First-principles data

When monoclinic ScInSi₂O₇ (C2/c) is calculated with DFT (PBE), the V/N is 12.1 Å3/atom. We ran rev-vdW-DF2 on monoclinic Sn₃GeO₄ (C2/m) (at a pressure of 3 GPa) and found that its V/N is 16.0 Å3/atom. We ran DFT-LDA on cubic GeSi₇ (P4̄3m) (-2.25% (001) biaxial strain) and found that its V/N is 19.5 Å3/atom. We ran DFT (PBEsol) on SiGe7 (P-43m) (+1% biaxial strain in the (110) plane) and found that its V/N is 22.9 Å3/atom.